According to RPBE//rev-vdW-DF2, Mo((CH3)3CN)2(N(CH3)2)2 adsorbed on Mo(110) precovered with 1.1 (CH3)3CN per nm² (simulation cell of 1.75 nm² in the surface plane) (remark: the same calculation in rev-vdW-DF2 missed its lab check on clean surfaces; an adsorbed state may be short-lived) has an adsorption energy (negative if bound) of 0.57 eV and a change in adsorption energy from the clean surface (positive if weaker) of 1.01 eV.

According to transition-state theory on rev-vdW-DF2//r2SCAN+rVV10, the reaction O-AlMe2* + H2O → O-AlMe(OH)* + CH4 (co-reactant's ligand exchange; following O-H* + AlMe3 → O-AlMe2* + CH4; the grafted Al is bonded to one O and one OH of the surface) on α-cristobalite SiO$_{2}$(101) with single silanols (one OH per surface Si) at 4.9 per nm² (1.63 nm² slab cell) (remark: r2SCAN+rVV10 missed its lab check on barriers) has a log10 of the rate constant of crossing the barrier in s⁻¹ (from the adsorbed state, 400 °C) of 7.2.

At the DD-PBE0 level, an O vacancy in amorphous Ga-Zn oxide (Ga:Zn = 1:5) (150-atom sample no. 7) (remark: a learned potential made the glass; not checked against measurements; corrected for the glass's own relaxation) shows a long-range migration barrier from the deepest site (charge +2) of 1.49 eV.

At the PBEsol level, self-diffusion along the (310)[001] Σ5 symmetric tilt grain boundary of fcc Ir (remark: the same calculation in r2SCAN missed its lab check) shows an activation energy including any defect formation (along [001]) of 2.19 eV, an activation energy including any defect formation (along [1-30]) of 2.11 eV and an activation energy in the easiest direction minus the bulk's of -2.59 eV.

At the HSE06 level, an O vacancy in amorphous In-Ga-Zn oxide (In:Ga:Zn = 1:1:4) (mean over 3 sites with 1 Ga + 2 Zn around the O site) (remark: a learned potential made the glass; not checked against measurements; the RPA puts such levels lower in energy; some of its traps are shallow in r2SCAN, and may ionise in a larger cell) shows a transition level below conduction band (+2/0) of -0.15 eV and a transition level below conduction band (+2/0, with both charges kept at one site) of 0.25 eV.

At the PBEsol level, perovskite CaTiO$_{3}$ with 2 Ca replaced by Y and 2 Ti by Al in a supercell of 8 formula units (one SQS realization, zero-stress geometry, s.g. P1, a ≤ b ≤ c in pseudocubic notation) (remark: not checked against measurements; the perovskite cell's tilts and polarity may come from its cation order; includes local shifts around the defects) shows a mean polar displacement of Ti along a of 0.015 Å, a mean polar displacement of Ti along b of 0.035 Å and a mean polar displacement of Ti along c of 0.017 Å.

At the r²SCAN level, a Hf dopant on a Si site next to a B dopant on a Si site (Hf$_{Si}$–B$_{Si}$) in beta-trisilicon tetranitride in P6$_{3}$/m, No. 176 (charge 0, C1 but nearly Cs symmetry, atom: the defect's B, with 4 N as neighbours) shows a single-atom (Einstein) wavenumber (stiffest axis, with all other atoms held) of 765 cm-1, a single-atom (Einstein) wavenumber (middle axis, with all other atoms held) of 726 cm-1 and a single-atom (Einstein) wavenumber (softest axis, with all other atoms held) of 570 cm-1.

At the r²SCAN level, Ni_Si at the Σ11 (113)[1$\bar{1}$0] symmetric tilt grain boundary in CaF2-type CoSi$_{2}$ (substituted for Si where the boundary is most open, one solute atom per 0.94 nm² of grain boundary) (remark: not checked against measurements) shows a segregation energy from a substitutional site in bulk CoSi2 (negative if bound) of -0.52 eV.

According to CCSD(T)//ωB97X-D3(BJ), the gas-phase dissociative electron attachment e⁻ + PhNHMe → C7H8N (SMILES C[N]c1ccccc1) + H⁻ (parent molecule: N-methylaniline) (remark: not checked against measurements) has a thermochemical threshold energy at 0 K of 3.05 eV.

At the r2SCAN+rVV10 on r2SCAN geometries level, an interstitial Co atom in a-SiC:H with 42% H (E$_{F}$ − E$_{VBM}$ = E$_{g}$/2) (remark: not checked against measurements; the glass is a bond-switching model) shows a most stable charge state of 0.00 e.

According to DD-RSH-CAM, a Fe dopant on a Sn site (Fe$_{Sn}$) in tetragonal rutile tin(IV) oxide (remark: this charge state isn't settled) has a distance from the Fe atom to its nearest neighbour, O (charge -1) of 2.05 Å and a displacement of the Fe atom from the lattice site (charge -1) of 0.00 Å.

According to LDA, polar orthorhombic ZrO$_{2}$ (No. 29) with 3.12% of the anions replaced by N and 1.56% of the O sites vacant to balance charge (monodomain (001) film under +2% biaxial epitaxial strain, Zr$_{32}$O$_{61}$N$_{2}$ cell, long axis along 1, polarization (relative to fluorite) along 3) (remark: not checked against measurements) has an elastic constant C11 of 319 GPa, an elastic constant C22 of 368 GPa, an elastic constant C33 of 352 GPa, an elastic constant C23 of 120 GPa, an elastic constant C13 of 102 GPa and an elastic constant C12 of 111 GPa.